a single Ni adatom on bare rutile TiO2(110), unreacted with the surface
functional: rev-vdW-DF2
remark: the same calculation in r2SCAN+rVV10 missed its lab check; the program warned about an electronic state; depends on the slab's thickness
binding energy against the free atom (positive if bound): 2.75 eV

cristobalite-like germanium diselenide (I4̄2d), Te substitutional on Se
functional: r2SCAN+rVV10 with HSE06 band edges
remark: may be too deep
transition level above valence band (0/-2): 2.03 eV
transition level below conduction band (0/-2): 0.35 eV

H–Si(100)(2×1) with one Si–H bond per dimer atom, gain peak (mostly the C-N stretch of N bonded to C and Mo) in the infrared difference spectrum (after less before, reacting groups only, field normal to the surface, 20 cm-1 line width) of the step Si-H* + Mo(NtBu)2(NMe2)2 → Si-Mo(NtBu)2(NMe2)* + HNMe2, supercell cross-section 1.2 nm²
functional: r2SCAN+rVV10
remark: not checked against measurements; the product may have lower forms
infrared intensity gained (per cell, as that of one line of the same height): 23 km/mol

monoclinic HfO2 (P21/c), C on O's site next to Ti on Hf's site, charge -1, spin 1/2, on the O site with 4 Hf at a mean 2.20 Å, about C1 symmetry, nucleus: Ti with 6 O at 1.93 to 2.36 Å and 1 C at 1.98 Å, part of the defect, 1.98 Å from the atom with the most spin
functional: HSE06 hybrid DFT
remark: this charge is never the stable one
net spin on the atom (in its Voronoi cell): -0.030 electrons
net s spin on the atom (in its PAW sphere): -0.001 electrons
net p spin on the atom (in its PAW sphere): -0.001 electrons
net d spin on the atom (in its PAW sphere): -0.032 electrons

initially unpassivated, dimerized germanium (100) in the buckled p(2×2) structure, after adsorbing 6.3 sulfur atoms per nm², 1.28 nm^2 surface supercell
functional: rev-vdW-DF2//r2SCAN+rVV10
remark: a rebuilt layer, which a real surface needn't reach; r2SCAN+rVV10 missed its lab check on level shifts
shift of the vacuum level from the unmodified surface (against the potential deep in the slab): 0.85 eV

an extra Ir atom in porous organosilicate glass (SiCOH) with two methyl groups to three Si, charge +1, mean over cells
functional: PBEsol on r2SCAN geometries
remark: not checked against measurements; the glass is a bond-switching model; a lower path may be missing; a saddle is unconfirmed
barrier to migrate 10 Å from its lowest site: 3.40 eV

gas-phase ion-pair formation e⁻ + Pd(NH2)(acac) → Pd(acac)⁺ + NH2⁻ + e⁻, acac: acetylacetonato
functional: PBE0-D3(BJ)//ωB97X-D3(BJ)
remark: not checked against measurements
thermochemical threshold energy at 0 K: 9.07 eV

α-cristobalite SiO2(101) with 4.9 single silanols per nm², band of the bend of OH bonded to Hf (mixed with the bend of OH bonded to Hf and Si; Hf-O stretch of OH bonded to Hf; the lower in wavenumber of 2 such; one mode per cell) at the reacting site after the step Hf-O-H* + SiMe3(NMe2) → Hf-O-SiMe3* + HNMe2 (earlier: HfCl4 binds at O-H and loses Cl as HCl, then H2O replaces the grafted group's Cl with OH, releasing HCl (three times)), 1.6 nm² cell
functional: rev-vdW-DF2
remark: such values missed their lab check in r2SCAN+rVV10; another conformer than in r2SCAN+rVV10; the product may have lower forms; less sure, as it couples to atoms that were held
harmonic wavenumber: 518 cm-1

β-Si3N4(0001) with 6.0 NH2 and 6.0 NH per nm², reaction N-H* + SiHMe(OEt)2 → N-SiHMe(OEt)* + EtOH (first ligand exchange), 1.50 nm² cell
functional: RPBE//r2SCAN+rVV10
remark: r2SCAN+rVV10 missed its lab check on barriers; a higher saddle may lie on the way
activation barrier (from the adsorbed state): 1.80 eV
transition-state energy (relative to the separated reactants): 2.09 eV
reverse barrier (from the adsorbed products): 0.89 eV
overall barrier (largest rise from any state to a later one, desorption included): 2.09 eV

platinum silicide (Pnma), freestanding [100]-oriented nanowire, 1.17 nm in diameter,, periodic Pt₂₀Si₂₀ cell of 40 atoms, current parallel to the wire, at 300 K
functional: PBEsol on rescaled r2SCAN geometries
remark: not checked against measurements; partly reconstructed from the ideal cut
ballistic conductance (Fermi level shifted by -0.2 eV): 4.82 G₀
ballistic conductance (Fermi level shifted by -0.1 eV): 3.82 G₀
ballistic conductance (Fermi level shifted by +0.1 eV): 5.09 G₀
ballistic conductance (Fermi level shifted by +0.2 eV): 4.13 G₀

substitutional Ga on the Ti site in amorphous Ti₄₂Si₈N₅₀, site-averaged
functional: PBEsol on r2SCAN geometries
remark: not checked against measurements; a learned potential made the glass; other atoms move most in some hops; only 2 sites gave a value; sites were chosen for an easy hop of the host's atom
activation energy of the vacancy hop relative to Ti's own (barrier difference less binding): -0.39 eV

HfSiO4 (I41/amd), Si on Hf's site next to interstitial H, charge 0, spin 1/2, about C1 symmetry, nucleus: O with 1 H at 0.98 Å, 1 Si at 1.64 Å and 1 Hf at 2.28 Å, 2.87 Å from the atom with the most spin
functional: HSE06 hybrid DFT
remark: this charge is never the stable one
principal ¹⁷O hyperfine value (smallest in size): -34.0 MHz
principal ¹⁷O hyperfine value (middle in size): -34.6 MHz
principal ¹⁷O hyperfine value (largest in size): -48.7 MHz
core-polarization part of the isotropic ¹⁷O hyperfine coupling: 2.91 MHz

wurtzite GaN with Li on 16.7% of the cation sites and Ta on 16.7% of the cation sites, stress-free, one quasi-random Ga32Li8Ta8N48 cell, uniform polarization reversal through the layered hexagonal structure
functional: r2SCAN+rVV10
remark: not checked against measurements
switching barrier: 173.0 meV per formula unit
energy of the reversed state relative to the start, with the dopants left in place: -6.7 meV per formula unit
spontaneous polarization (half the charge switched along c): 116.3 μC/cm²

SiH₄* + F* ⟶ SiH₃* + HF* over the Si-terminated tetragonal-phase MoSi₂(112) slab precovered with 16.9 F atoms per nm², cell cross-section 1.24 nm^2
functional: harmonic transition-state theory on rev-vdW-DF2
remark: this method missed its lab check on clean surfaces' barriers; the surface itself rearranges; the layer rearranges into a higher form than its reference, and a lower one may exist; the layer has a lower arrangement that the search missed; the layer rearranges into a lower form than its reference; may include a further rebuilding of the surface; the barrier may be too low, as DFT didn't follow the whole path
log10 of the backward rate constant in s⁻¹ (300 °C, per site at unit coverages): 0.5

H interstitial near the Si₃N₄/GaN(11̄00) interface, on the a-Si₃N₄ side, 0.8 Å from interface 2, bonds: 1 N at charge +1, 1 Ga and 1 Si at charge -1
functional: TASK
remark: one site in one model; shallow levels aren't counted
stable charge with the Fermi level at the VBM of GaN: 1 e
stable charge with the Fermi level at the CBM of GaN: -1 e

amorphous In-Ga-Zn oxide (In:Ga:Zn = 3:2:1), Ga atom (bonded to 4 O; 2.94 Å from the defect) at an O vacancy (charge +2; the missing O was bonded to 1 In and 2 Ga; nearest metals Ga at 1.7 Å, In at 2.4 Å, Ga at 2.9 Å, Ga at 3.0 Å and In at 3.4 Å)
functional: r2SCAN meta-GGA
remark: such values missed their lab check; a learned potential made the glass; includes a lasting rearrangement of the glass; the sign means little, as η is near 1
quadrupole coupling C_Q of ⁷¹Ga: -12.8 MHz
field-gradient asymmetry η: 0.96

cubic yttrium oxide, Ca substitutional on Y complexed with a Zr substitutional on Y, most favourable atomic arrangement for each defect charge
functional: r2SCAN meta-GGA
remark: the supercell may bias an open shell's anisotropy; not checked against measurements
slope of the formation energy with tensile biaxial strain in the (001) plane (charge -1, Fermi level at the valence band top, minimum over orientations): 11 meV/%
slope of the formation energy with tensile biaxial strain in the (001) plane (charge -1, Fermi level at the valence band top, maximum over orientations): 38 meV/%
slope of the formation energy with tensile strain under uniaxial stress along [110] (charge -1, Fermi level at the valence band top, minimum over orientations): -13 meV/%
slope of the formation energy with tensile strain under uniaxial stress along [110] (charge -1, Fermi level at the valence band top, maximum over orientations): 29 meV/%

gaseous Ti(NEtMe)4, name: tetrakis(ethylmethylamido)titanium
functional: G0W0@ωB97X-D3(BJ)//ωB97X-D3(BJ)
remark: not checked against measurements
binding energy of occupied level 1 (counted from the highest, with levels of like energy grouped): 7.6 eV
binding energy of occupied level 2 (counted from the highest, with levels of like energy grouped): 8.1 eV
binding energy of occupied level 3 (counted from the highest, with levels of like energy grouped): 8.3 eV
binding energy of occupied level 4 (counted from the highest, with levels of like energy grouped): 10.6 eV
binding energy of occupied level 5 (counted from the highest, with levels of like energy grouped): 10.6 eV
binding energy of occupied level 6 (counted from the highest, with levels of like energy grouped): 12.1 eV

intermediate complex in the ligand exchange SnCl₂ + Al(C₂H₅)₃ → Sn(C₂H₅)Cl + Al(C₂H₅)₂Cl in the gas phase, 2S+1 = 1, both reactant-side and product-side bonds present
functional: r2SCAN-D4//ωB97X-D3(BJ)
remark: not checked against measurements
enthalpy at 298 K relative to the separated reactants: -96.6 kJ/mol

bilayer of PtSSe (S-Pt-Se from the bottom) on PtSe₂ in AbC CaB stacking, stacking notation starts at the bottom, capitals mark anions, common in-plane lattice imposed on the layers
functional: optB86b-vdW
remark: not checked against measurements; sensitive to the choice of valence shells
energy relative to AbC AbC stacking: 154.74 meV per unit cell
interlayer spacing between the facing atomic planes: 3.614 Å

reaction Ni(Me-amd)2* → Ni(CH3NC(CH3)NCH2)(Me-amd)* + H* on Al/Ni-terminated NiAl(110) precovered with 12.2 Al per nm², 1.64 nm² cell, Me-amd: N,N'-dimethylacetamidinate
functional: RPBE//rev-vdW-DF2
remark: the surface itself rearranges; an adsorbed state may be short-lived
activation barrier from the adsorbed reactant: 1.71 eV

step Cu(acac)2* → Cu(acac)* + acac* on the (001) face of θ-CuAl₂ with Al termination, precovered by 3.8 CH₃ adsorbates per nm², 1.83 nm² cell, acac: acetylacetonate
functional: optB88-vdW//rev-vdW-DF2
remark: the same calculation in rev-vdW-DF2 missed its lab check on clean surfaces' barriers; the surface itself rearranges; an adsorbed state may be short-lived; it may split as it lands; the search may have missed a lower arrangement of the layer
activation barrier from the adsorbed reactant: 0.34 eV

hydrogenated amorphous silicon, with 10% H (modelled as H12Si108), reaction Si-H + NH3 → Si-NH2 + H2 of one molecule with one Si-H bond, lowest found in a search over such bonds
functional: r2SCAN on r2SCAN+rVV10 geometries
remark: the same calculation in r2SCAN+rVV10 missed its lab check on reaction energies; a learned potential made the glass; some cells of the glass have a lower form
reaction energy (from the free gas and the empty glass, with the by-product removed to the gas, negative if favourable): -0.36 eV

bond-breaking step that turns adsorbed SiF₃CH₃ into adsorbed SiF₂CH₃ plus fluorine adatom on Si/Ti-terminated Ti₅Si₃(0001)
functional: harmonic transition-state theory on RPBE//rev-vdW-DF2
remark: the program warned about an electronic state
log10 of the forward rate constant in s⁻¹ (200 °C): 12.6
log10 of the forward rate constant in s⁻¹ (300 °C): 12.6
log10 of the forward rate constant in s⁻¹ (400 °C): 12.6
log10 of the backward rate constant in s⁻¹ (300 °C, per site at unit coverages): 0.7
log10 of the reaction probability per collision from the gas (300 °C): -1.4

an α-In2Se3-type monolayer of In2S2Se (S-In-Se-In-S from the bottom), relaxed from a polar start, fourfold metal below and sixfold above
functional: DFT (PBEsol)
remark: not checked against measurements; another form is lower than the polar one
lattice constant: 3.903 Å
thickness between its outer atomic planes: 6.54 Å
height of the middle anion above the metals' mean: 0.401 Å
out-of-plane 2D polarization (positive upward): -11.76 pC/m
electrostatic potential step (vacuum above minus below): -1.328 V

polar orthorhombic (Pca21) HfO2 with Y on 12.5% of the cation sites and W on 6.25% of the cation sites, stress-free, one quasi-random Hf26Y4W2O64 cell, single domain, axis 1 the long one and 3 along the polarization as counted from fluorite
functional: HSE06 hybrid DFT
remark: not checked against measurements
piezoelectric constant e33: -1.57 C/m²
piezoelectric constant e31: -2.46 C/m²
piezoelectric constant e32: -1.53 C/m²
piezoelectric constant e15: -0.42 C/m²
piezoelectric constant e24: 0.40 C/m²

SiH₃Cl(a) → SiH₂Cl(a) + H(a) on Si-terminated Mo₃Si(110) predosed to a coverage of 17.7 F atoms/nm², cell cross-section 1.35 nm^2
functional: rev-vdW-DF2
remark: this method missed its lab check on clean surfaces' barriers; the surface itself rearranges; the layer rearranges into a higher form than its reference, and a lower one may exist; it binds differently on the clean surface
energy of the transition state less that on the clean surface, both relative to the gas: 4.19 eV

gaseous Cr(C2H4)(CO)4⁻, doublet, anion of: tetracarbonyl(ethylene)chromium
functional: ωB97X-D3(BJ)
lowest Hirshfeld spin population on one carbonyl ligand: -0.02
highest Hirshfeld spin population on one carbonyl ligand: 0.22

Rh in place of one W atom 2.2 Å below the W(110) surface
functional: BEEF-vdW on rescaled rev-vdW-DF2 geometries
remark: the same calculation in rev-vdW-DF2 missed its lab check on pure metals
substitution energy (Rh taken from solid Rh, W returned to solid W): 0.80 eV
segregation energy (from the like site 4.4 Å deep, negative if this site is favored): -0.05 eV

iridium oxide (P4₂/mnm), Bi substitutional on O, Δμ_i ≤ 0 and vacancy E_f ≥ 0 as the only bounds on the rich limits, no limits from other compounds
functional: RPBE on r2SCAN geometries
remark: not checked against measurements
solution energy (Ir-rich, Bi from bulk Bi): 7.07 eV
solution energy (O-rich, Bi from bulk Bi): 7.99 eV

iridium monosilicide (Pnma), suspended (101)-oriented film, 1.66 nm in thickness,, 24-atomic-layer slab, Ir-terminated on both sides, unrelaxed spacing of 0.21 Å to the subsurface Si layer
functional: r2SCAN meta-GGA
remark: magnetic here, unlike the bulk, perhaps spuriously; functionals differ widely on its moments
density of states at the Fermi level: 0.370 states/(eV atom)

amorphous indium zinc oxide with an atomic In:Zn ratio of 1:2, O atom (bonded to 1 In and 3 Zn; 3.38 Å from the defect) at interstitial H (charge -1; as a hydroxyl; nearest metals Zn at 2.2 Å, Zn at 2.4 Å, Zn at 2.5 Å, Zn at 2.5 Å and Zn at 2.6 Å)
functional: LAK on r2SCAN geometries
remark: such values missed their lab check; a learned potential made the glass; it may ionize in a larger cell; metals trap two of the electrons, and in HSE06 such forms are almost never as stable as charge +1; includes a lasting rearrangement of the glass
quadrupole coupling C_Q of ¹⁷O: -2.56 MHz